DFT results

compound  symmetry  case  functional  result
AlB2-type hafnium diboride  -  -  r2SCAN+rVV10  net spin moment 0.00 μB per atom
AgAu2NbTe4  P-42m, No. 111  temperature: 900, bands: hse06, carriers: electrons, doping: 19  strained cells' levels (r2SCAN, without spin-orbit coupling)  electron DP constant 1.9 eV